Calculated properties

According to r2SCAN+rVV10, the reaction H* + H* → H2(g) (recombinative desorption; both atoms leave one Si atom) with both atoms from the first of two neighbouring top atoms that aren't dimerised (SiH-H and SiH-H) on strained Si(001)-2x1:H (+1.5% in-plane, negative for compression) (A = 2.44 nm² per surface cell) has a zero-point energy correction to the activation energy of -0.06 eV and a ZPE contribution to the reaction energy, taken to the separated products of -0.15 eV.
According to r2SCAN+rVV10, the reaction O-H* + SiH3(NMe2) → O-SiH3* + HNMe2 (first ligand exchange) on low-cristobalite SiO2(101) carrying 4.9 single (Q³) SiOH groups per 100 Å² (in-plane supercell area of 1.63 nm²) has a ZPE correction to the activation energy relative to the adsorbed state of 0.08 eV, a zero-point energy correction to the transition-state energy relative to the separated reactants of 0.11 eV, a ZPE contribution to the adsorption energy of the intact reactant of 0.03 eV and a reaction zero-point energy change ΔZPE (infinitely separated reactants to infinitely separated products) of 0.03 eV.
According to r2SCAN+rVV10, the etch step (*Si)2SiF2 + HF(g) + H2O(g) → (*Si)SiF3 + *SiH + H2O(g) (HF breaking the Si-Si back bond, with H2O as the proton's relay; once the site has reacted with 1 HF) on Si0.5Ge0.5(100)-2×1 with one H saturating the dangling bond of each dimer atom (Si site with initial bond lengths Si–F 1.60 and 1.61 Å, Si–Si 2.34 and 2.35 Å, cleavage of the 2.35 Å bond, 1.22 nm² surface cell) (remark: one random arrangement of the alloy) has a zero-point energy correction to the barrier relative to the adsorbed reactant of -0.04 eV, a ZPE correction to the transition-state energy relative to the separated reactants of 0.12 eV, a zero-point energy correction to the co-adsorption energy of the two reactant molecules of 0.16 eV and a ZPVE term in ΔEr (sep. reactants → sep. products) of 0.03 eV.